When tetragonal NiTbB (space group P4/nmm, tetragonal) is calculated with r2SCAN, the density is 7.98 g/cm³, the energy above competing phases is 86 meV/atom and the states at Fermi level is 0.53 per eV per atom.